r2SCAN with HSE06 band edges run on Ag2PO3F [C2/c], Ag vacancy, site 4a at 0 0 0 (remark: further charges may be stable) finished: zero phonon line (electron capture at charge 0) = 1.40 eV, relaxation energy (electron capture at charge 0) = 0.80 eV, mean phonon energy (electron capture at charge 0) = 55 meV, classical barrier to nonradiative capture (electron capture at charge 0) = 0.11 eV, emission peak if radiative (electron capture at charge 0) = 0.60 eV, emission width at 300 K (electron capture at charge 0) = 0.56 eV
r2SCAN+rVV10 run on VAgP2S6 [P2/c, no. 13], neutral missing Ag atom, Ag-rich chemical potentials finished: unrelaxed formation energy = 1.24 eV